Computed values

Crystal; Space group; System; Theory; Remark; Result; experimental value
CaPbAl4O8; Imm2; -; r²SCAN+rVV10; -; E_f -3.04 eV/atom; -
4H-elemental silver; P6₃/mmc; -; r²SCAN+rVV10; -; net magnetic moment μ 0.00 μ_B/atom; -
Sn₇TiO₁₆; Immm; -; HSE06; -; volume 11.8 Å^3/atom; -
PbTi7O16; P1; (001) surface; r²SCAN; -; γ_surf 0.97 J m⁻²; -
AuSr₂P; R3̄m; (0001) facet; RPBE; relaxed again to a c axis 7% longer than its try's; adsorption energy of CO calculated with the RPBE functional -0.18 eV; -
anatase titania; -; (101) facet; r²SCAN+rVV10; -; γ_surf 0.85 J m⁻²; TiO2 (anatase, I41/amd): mean surface energy = 0.74 J/m² (anhydrous surface)
SnHf₃C; Cmcm; -; r²SCAN+rVV10; -; volume 18.0 Å^3/atom; -
Ag₂SiSe₃; Cmc2₁; B_Si center; r²SCAN+rVV10, against HSE06's band edges; -; "acceptor level position above Ev 0.12 eV; depth of the deepest CTL from the closest band edge 0.12 eV"; -